Calculated properties

HfPtS4 (P2/m)
functional: rev-vdW-DF2
effective mass of electrons: 0.42 m_0

ZrK₂O₃ (#62), shear strain of +6.75% between the [001] and [010] directions
functional: GLLB-SC
effective mass of electrons: 0.59 m_0

GeSi₂O₆ (#21), uniaxial strain ∥ [010]: +0.5%
functional: PBE
effective mass of electrons: 0.54 m_0

AlGa₅P₆ (#146)
functional: PBE
effective mass of electrons: 0.17 m_0

Sn₂YKO₆ (#38), at 2.5 gigapascals
functional: LDA
effective mass of electrons: 0.24 m_0

orthorhombic ZnSiN₂
functional: PBEsol+D3
effective mass of electrons: 0.32 m_0

Zn₄MgSe₃Te₂ (#160)
functional: PW91
effective mass of electrons: 0.10 m_0

BiCuBr₂I₂ (#10), at 1.5 gigapascals
functional: PBE+D3(BJ)
remark: doubtful
effective mass of electrons: 0.45 m_0

Bi₂Ba₂O₅ (#14), +2.4% (001) biaxial strain
functional: PBE
effective mass of electrons: 0.62 m_0

Sn₂SrCaO₆ (#123), at 6 gigapascals
functional: PW91
effective mass of electrons: 0.22 m_0

SnTeO₄ (#65)
functional: r²SCAN
effective mass of electrons: 0.43 m_0

SnGeSiS₆ (#9), -1% (001) biaxial strain
functional: LAK
effective mass of electrons: 0.66 m_0

LiBeAs (P4/nmm), +2% uniaxial strain along [100]
functional: WC
effective mass of electrons: 0.30 m_0

Ge₂SeTe (#8), +1% (010) biaxial strain
functional: r²SCAN
effective mass of electrons: 0.24 m_0

Al₂Ga₃InN₆ (#8), uniaxial strain ∥ [010]: +1%
functional: rSCAN
effective mass of electrons: 0.21 m_0

HfCa₄O₆ (#167)
functional: PBE
remark: doubtful
effective mass of electrons: 1.39 m_0